Computed values

formula	case	functional	remark	lowest of the three principal elastic dipole components, charge -1, Fermi level pinned to the VBM (positive = lattice dilation) [eV]	elastic dipole tensor, middle principal component, q = -1, EF at VBM, positive if the defect expands the lattice [eV]	maximum eigenvalue of the elastic dipole tensor Pij for q = -1 and EF = E_VBM (positive = expansive) [eV]
sinoite (disilicon dinitride oxide)	nitrogen vacancy adjacent to aluminum at the silicon position, minimum-energy configuration at every charge state	HSE06	the supercell may bias an open shell's anisotropy; not checked against measurements	-5.2	7.0	14.4